Q: What does rev-vdW-DF2 give for a bilayer of WSiGeN4 (N-Ge-N-W-N-Si-N from the bottom) on WSiGeN4 (N-Si-N-W-N-Ge-N from the bottom) midway between AbBcBbA BcCaCcB and AbBcBbA CaAbAaC stacking (sites labeled bottom to top, uppercase for anions and lowercase for cations) (remark: not checked against measurements)?
A: The stacking energy relative to AbBcBbA BcCaCcB is 12.23 meV per unit cell and the van der Waals gap (distance between facing atomic planes) is 2.993 Å.